According to MN12-SX, monoclinic Al2SeSCl2 (Pm) (-2.4% [010] uniaxial strain) has a computed band gap of 4.70 eV.
According to r2SCAN0, rhombohedral ordered In0.5Ga0.5S0.5Se0.5 (R3m) has a computed band gap of 2.46 eV.
At the r2SCAN-L level, orthorhombic titanium cobalt rhodium silicide TiCoRhSi (Cmmm) ((001) biaxial strain, ε∥ = +2%, ε⊥ = 0) shows a computed band gap of 0.00 eV.
According to r2SCAN+SOC, triclinic ordered MgYRh2Sn0.5Si1.5 (P1) has a computed band gap of 0.00 eV.